Simulation summary

## diffusion of the pair of substitutional Cu and a vacancy on N sites along the Σ3 (112)[1-10] symmetric tilt grain boundary in rock-salt TiN
RPBE results
remark: not checked against measurements
segregation energy from the same defect in bulk TiN (negative if bound): -3.78 eV